Computed values

Crystal	Symmetry	System	Theory	Remark	Result
BeZn3Te4	P-43m, #215	(001) biaxial strain, ε∥ = +3%, ε⊥ = 0	WC	-	theoretical direct gap Eg,dir 1.268 eV
MgZn6O7	Imm2, #44	-	r²SCAN	-	atomic volume 11.8 A^3/atom
SrRuCuSi2	I-4m2, #119	-	LDA	-	theoretical bandgap energy 0.00 eV
Mn3AsTe4	I-42m	-	r²SCAN	not the ground state; without LO-TO splitting	highest phonon wavenumber at q = 0 (without LO–TO splitting) 187 cm-1
Rb2AuBr	R3m, #160	-	HSE	-	theoretical direct gap Eg,dir 3.518 eV
B12SiC	R3m, #160	-	BEEF-vdW	-	atomic volume 8.1 A^3/atom
Ni5SnSb	P4/mmm, #123	with the lattice vectors of Pt5SnSb	LDA	-	density of states N(E) averaged over approximately EF ± 0.2 eV 0.739 states/eV per atom
Mg2CdZnO4	R-3m, #166	-	GGA-PBEsol	-	formation enthalpy -1.97 eV/atom
AuGeAs2	C2/m, #12	+3% (100) biaxial strain	MACE-MPA-0 (machine-learned potential)	-	softest optical mode frequency at q = 0 (negative if unstable) 50.10 cm-1
V2ReCuAs2	Imma, #74	-	optPBE-vdW	doubtful: the cell and its end members may not have kept one structure	mixing enthalpy with respect to P4/nmm VCuAs and P4/nmm VReAs -29.15 meV per atom
Au2SnCuIn2	P-4m2, #115	-	GGA-PBEsol	-	formation enthalpy -0.07 eV/atom
CsBrF2	Pnnm	at 6 GPa	r²SCAN	-	cell length a 4.445 Å; b 7.051 Å; cell length c 5.268 Å; density 5.045 g/cm³; average nearest-neighbour interatomic distance 2.175 Å; minimum distance from F to its nearest neighbors 1.962 Å
WCoPt	Imm2, #44	-1% axial strain in the [010] direction	GGA-PBEsol	-	softest optical mode frequency at q = 0 (negative if unstable) 124.9 cm-1
D03 Fe3Ga	-	-	r²SCAN	-	magnetic moment 0.53 Bohr magnetons per atom
B2PAs	I-42d, #122	-3% axial strain in the [110] direction	PET-MAD-S 1.6 (machine-learned potential)	-	atomic volume 12.3 A^3/atom
In5Al2As5P2	R3m, #160	-	GGA-PBEsol	-	G_VRH 30.96 GPa; Young's modulus (Voigt–Reuss–Hill average) 79.76 GPa; elastic modulus C11 109.6 GPa; elastic modulus C12 41.69 GPa; elastic modulus C13 35.53 GPa